At the r2SCAN level, Ta-site Al at the (10-12) twin boundary in TaN (WC structure type) (solute on the Ta site 1.8 Å away from the interface plane, boundary area of 0.69 nm² per solute atom) (remark: not checked against measurements) shows a segregation energy from a substitutional site in bulk TaN (negative if bound) of -0.31 eV.